At the r2SCAN level, Ni2Ge (dinickel germanide) in P-1 shows an interband ε2 (3 eV) of 12 and an interband ε2 (5 eV) of 12.
At the r2SCAN level, Zr4PdAs in P4/mcc shows an interband ε2 (0.5 eV) of 69, an interband ε2 (0.75 eV) of 61, an interband ε2 (1 eV) of 52, an interband ε2 (1.25 eV) of 34, an interband ε2 (1.5 eV) of 27 and an interband ε2 (2 eV) of 23.
According to r2SCAN, Zr4AlC2 in Cmcm has an interband ε2 (3 eV) of 13 and an interband ε2 (5 eV) of 8.7.
At the r2SCAN level, MgAl3Ge3 in R-3 shows an interband ε2 (0.5 eV) of 11, an interband ε2 (0.75 eV) of 16, an interband ε2 (1 eV) of 14, an interband ε2 (1.25 eV) of 10, an interband ε2 (1.5 eV) of 7.4 and an interband ε2 (2 eV) of 6.6.
At the r2SCAN level, LaAsS in I4/mmm shows an interband ε2 (3 eV) of 2.9 and an interband ε2 (5 eV) of 8.8.
At the r²SCAN+rVV10 level, BaHg3Sb in I4mm shows an interband ε2 (3 eV) of 13 and an interband ε2 (5 eV) of 5.1.
According to r2SCAN, Ti2Al3 in P4/m has an interband ε2 (0.5 eV) of 63, an interband ε2 (0.75 eV) of 44, an interband ε2 (1 eV) of 33, an interband ε2 (1.25 eV) of 29, an interband ε2 (1.5 eV) of 26 and an interband ε2 (2 eV) of 19.
At the r2SCAN level, cubic Laves phase LaRh2 shows an interband ε2 (0.5 eV) of 64, an interband ε2 (0.75 eV) of 60, an interband ε2 (1 eV) of 54, an interband ε2 (1.25 eV) of 47, an interband ε2 (1.5 eV) of 43 and an interband ε2 (2 eV) of 23.
According to r2SCAN, AgIn2 in Cmmm has an interband ε2 (3 eV) of 6.5 and an interband ε2 (5 eV) of 2.2.
According to r2SCAN, Lu2Ir3Si5 in Ibam has an interband ε2 (3 eV) of 11 and an interband ε2 (5 eV) of 12.
At the r2SCAN level, Ir2HfAl in P4/mmm shows an interband ε2 (3 eV) of 21 and an interband ε2 (5 eV) of 13.
At the r2SCAN level, Ba2ZnGa4Si3 in P-4m2 shows an interband ε2 (3 eV) of 18 and an interband ε2 (5 eV) of 6.8.